First-principles data

Task: estimate the transition-state theory on rev-vdW-DF2//r2SCAN+rVV10 result for N,N-dimethylaniline adsorbed on bare (100) face of TiN (surface cell area 1.16 nm², p = 10 Pa) (remark: not checked against measurements).
Answer: log10 of the equilibrium fractional coverage by the intact molecule at 250 °C, ignoring reactions -3.6

Q: What does transition-state theory on r2SCAN+rVV10 give for tricarbonyl(2,3-dimethylbutadiene)ruthenium adsorbed on a full inhibitor layer of butanal (bound by butanal → C4H8O*; 0.9 per nm²) on amorphous Si3N4, surface groups: 4.3 NH2/nm² + 4.3 NH/nm² (surface cell area 1.16 nm², p = 10 Pa) (remark: not checked against measurements; one patch of a glass that a learned potential made; the slab has a lower form; with estimated vibrations)?
A: The log10 of the equilibrium fractional coverage by the intact molecule at 250 °C, ignoring reactions is -7.8.

Task: estimate the transition-state theory on HSE06-D3(BJ)//r2SCAN+rVV10 result for WCl5 adsorbed on a full inhibitor layer of (dimethylamino)trimethylsilane (bound by SiMe3(NMe2) + H* → SiC3H9* + C2H7N; 2.8 per nm²), less one molecule per cell, on amorphous SiO2 surface with an OH density of 4.1 nm⁻² (surface cell area 1.45 nm², p = 10 Pa) (remark: not checked against measurements; one patch of a glass that a learned potential made; the slab has a lower form; with estimated vibrations).
Answer: log10 of the equilibrium fractional coverage by the intact molecule at 400 °C, ignoring reactions -6.5

Task: estimate the transition-state theory on optB88-vdW//r2SCAN+rVV10 result for RuO4 adsorbed on a full inhibitor layer of 1,3-dimethylimidazol-2-ylidene (bound by IMe → C5H7N2* + ½ H2; 3.4 per nm²) on clean copper (111) surface (surface cell area 1.48 nm², p = 10 Pa) (remark: not checked against measurements; the inhibitors move aside, over an unknown barrier; with estimated vibrations).
Answer: log10 of the equilibrium fractional coverage by the intact molecule at 250 °C, ignoring reactions 0.0

Q: What does transition-state theory on r2SCAN+rVV10 give for trimethylaluminium adsorbed on a full inhibitor layer of bis(dimethylamino)dimethylsilane (bound by SiMe2(NMe2)2 → SiC6H17N2* + ½ H2; 1.9 per nm²), less one molecule per cell, on clean ruthenium (0001) surface (surface cell area 1.57 nm², p = 10 Pa) (remark: not checked against measurements; with estimated vibrations)?
A: The log10 of the equilibrium fractional coverage by the intact molecule at 250 °C, ignoring reactions is 0.0.

Q: What does transition-state theory on rev-vdW-DF2//r2SCAN+rVV10 give for HfCl4 adsorbed on a full inhibitor layer of bis(dimethylamino)dimethylsilane (bound by SiMe2(NMe2)2 → SiC6H17N2* + ½ H2; 1.2 per nm²), less one molecule per cell, on clean platinum (111) surface (surface cell area 1.67 nm², p = 10 Pa) (remark: not checked against measurements; a better pose may have been missed; with estimated vibrations)?
A: The log10 of the equilibrium fractional coverage by the intact molecule at 250 °C, ignoring reactions is 0.0.

Task: estimate the transition-state theory on r2SCAN+rVV10 result for HfCl4 adsorbed on a full inhibitor layer of aniline (bound by aniline + OH* → C6H6N* + H2O; 4.2 per nm²), less one molecule per cell, on Cu2O(100) with 5.6 bridging OH per nm² (a model of copper's native oxide) (1.43 nm² cell, gas at 10 Pa) (remark: not checked against measurements; with estimated vibrations).
Answer: log10 of the equilibrium fractional coverage by the intact molecule at 250 °C, ignoring reactions -0.2

Q: What does transition-state theory on r2SCAN+rVV10 give for tetrakis(dimethylamido)hafnium adsorbed on a full inhibitor layer of butylphosphonic acid (bound by BuPO3H2 + OH* → PC4H10O3* + H2O; 5.4 per nm²) on amorphous Al2O3 surface with an OH density of 7.2 nm⁻² (surface cell area 1.11 nm², p = 10 Pa) (remark: not checked against measurements; one patch of a glass that a learned potential made; the reference layer relaxed to a lower form; the slab has a lower form; with estimated vibrations)?
A: The log10 of the equilibrium fractional coverage by the intact molecule at 250 °C, ignoring reactions is -9.7.

Q: What does transition-state theory on r2SCAN+rVV10 give for tricarbonyl(cycloheptatriene)molybdenum adsorbed on a full inhibitor layer of bis(dimethylamino)dimethylsilane (bound by SiMe2(NMe2)2 → SiC4H12N* + C2H6N*; 1.3 per nm²), less one molecule per cell, on clean tungsten (110) surface (surface cell area 1.48 nm², p = 10 Pa) (remark: not checked against measurements; the adsorbed molecule has taken so much charge that it has all but reacted; with estimated vibrations)?
A: The log10 of the equilibrium fractional coverage by the intact molecule at 250 °C, ignoring reactions is 0.0.

Task: estimate the transition-state theory on r2SCAN+rVV10 result for trimethylgallium adsorbed on amorphous HfO2 surface with an OH density of 6.7 nm⁻² (surface cell area 1.19 nm², p = 10 Pa) (remark: not checked against measurements; one patch of a glass that a learned potential made).
Answer: log10 of the equilibrium fractional coverage by the intact molecule at 250 °C, ignoring reactions -3.5

Task: estimate the transition-state theory on r2SCAN+rVV10 result for dicarbonyl(cyclopentadienyl)(ethyl)ruthenium adsorbed on amorphous TiO2 with 4.1 OH per nm² (1.46 nm² cell, gas at 10 Pa) (remark: not checked against measurements; one patch of a glass that a learned potential made).
Answer: log10 of the equilibrium fractional coverage by the intact molecule at 250 °C, ignoring reactions -5.6

Q: What does transition-state theory on r2SCAN+rVV10 give for MoCl5 adsorbed on a full inhibitor layer of C6H6 (bound by C6H6 → C6H5* + ½ H2; 2.6 per nm²), less one molecule per cell, on bare Mo(110) (1.54 nm² cell, gas at 10 Pa) (remark: not checked against measurements; with estimated vibrations)?
A: The log10 of the equilibrium fractional coverage by the intact molecule at 400 °C, ignoring reactions is 0.0.